With r2SCAN, we obtain for a TiCr2B4(015) slab [Immm] a work function of 4.62 eV.
With r2SCAN, we obtain for Ni2CuZn2Pb [P4/nmm] a computed band gap of 0.00 eV.
Calculations on Tl6Cd2Br3Cl7 [Cm] with G0W0 from r2SCAN (with r2SCAN's spin-orbit coupling added) yield a computed least direct gap by G0W0 with spin-orbit coupling of 3.97 eV and a computed excess of the least direct gap over the band gap by G0W0 with spin-orbit coupling of 0.35 eV.
Calculations on Co3Rh12Ga [Im-3m] with r2SCAN yield a magnetic moment of 0.69 μB per atom.
With r2SCAN+rVV10, we obtain for CsNaLiSb [Pmn2_1] a magnetic moment of 0.00 μB per atom.
Calculations on an ordered Ga0.5Al0.5Sb(11-20) slab [R3m] with r2SCAN yield a surface energy of 0.61 J/m².
With r2SCAN, we obtain for Ti5O9 [Cm] a mean surface energy of the equilibrium shape of 0.79 J/m², a share of the equilibrium shape on its main form of face of 35 %, a flatness of the equilibrium shape of 1.73, an elongation of the equilibrium shape of 1.2, a sphericity of the equilibrium shape of 0.83 and a formation energy of a 5 nm particle of -3.149 eV per atom.
Calculations on V2W4O17 [P2/m] with r2SCAN yield a formation energy of -2.28 eV per atom.
With HSE06, we obtain for BeGa2P2Se [Pmn2_1] a magnetic moment of 0.00 μB per atom.
Calculations on Ca4Sc7ZrO16 [Pmc2_1] with r2SCAN yield a density of 4.12 g/cm³, an energy above competing phases of 28 meV/atom, a cohesive energy of 6.76 eV/atom and a states at Fermi level of 0.10 per eV per atom.
With r2SCAN+rVV10, we obtain for Na3LuBi2Te6 [C2/m] a shear modulus of 20 GPa and a Young's modulus of 51 GPa.
Calculations on the (10-10) surface of SrAg35 [P-6m2] with r2SCAN yield a surface energy of 0.80 J/m².
Calculations on Sr3YAlNb4SiO14 [P2_1] with r2SCAN yield a formation energy of -3.09 eV per atom.
With r2SCAN, we obtain for a Ta8CuAu3(001) slab [P4/mmm] a surface energy of 2.06 J/m².
With r2SCAN, we obtain for Na2PbS2 [C2/c] a formation energy of -1.02 eV per atom.
With HSE06, we obtain for ordered Mg0.75Zn0.25Te [P3m1] a computed band gap of 1.13 eV.
With r2SCAN, we obtain for TlCo3S5 [C2/m] a density of 5.96 g/cm³, an energy above competing phases of 31 meV/atom and a cohesive energy of 3.92 eV/atom.
With r2SCAN+rVV10, we obtain for Rh2IrS4 [P-1] (no spin) a density of 7.86 g/cm³, a cohesive energy of 4.99 eV/atom and a states at Fermi level of 0.387 per eV per atom.
Calculations on Mg3SeS2 [Immm] with r2SCAN+rVV10 yield a density of 3.25 g/cm³, an energy above competing phases of 11 meV/atom and a cohesive energy of 4.00 eV/atom.
Calculations on LiCaAs [P6_3/mmc] with HSE06 yield a computed band gap of 1.64 eV.
With r2SCAN+U, we obtain for Ba16CrV7F48 [P-1] a formation energy of -3.75 eV per atom.
With r2SCAN, we obtain for a PdAlF5(20-1) slab [C2/c] (remark: may be polar) a surface energy of 0.75 J/m².
With r2SCAN+rVV10, we obtain for magnesium molybdate (MgMoO4) [P-1] a shear modulus of 33 GPa and a Young's modulus of 86 GPa.
Calculations on ScTi4N4 [I4/m] with r2SCAN yield a formation energy of -1.82 eV per atom.